Computed values

1. ilmenite CdSnO3 [R-3], Er substituting for Cd, 1 in 8: DD-PBE0 calculated highest occupied to lowest unoccupied eigenvalue gap 0.000 eV
2. chalcopyrite CuAlSe2 [I-42d], Te substituting for Al, 10% Te: HISS calculated highest occupied to lowest unoccupied eigenvalue gap 1.216 eV, net spin magnetization integrated over the cell 1 μ_B, largest local spin magnetic moment μ_spin 0.282 μ_B